A C atom (in C3H9Al; bonded to 3 H and Al; C-Al 1.96 Å; one of 2 alike) of the adsorbed product of the step O-SiMe3* + Al2Me6 → O-Al2Me5* + SiMe4 (earlier: SiMe3(NMe2) binds at O-H and loses NMe2 as HNMe2) on α-cristobalite SiO<sub>2</sub> (101) with silanol number α<sub>OH</sub> = 4.9 nm⁻² (single silanols) (adsorption density 0.61 nm⁻²) was studied in r²SCAN ΔSCF on r²SCAN+rVV10 geometries (remark: its lab check passed, but had no case like this; the product may have lower forms), where its C 1s binding energy (referenced to the vacuum level of the adsorbate-free surface, calibrated to one measured line) equals 289.02 eV.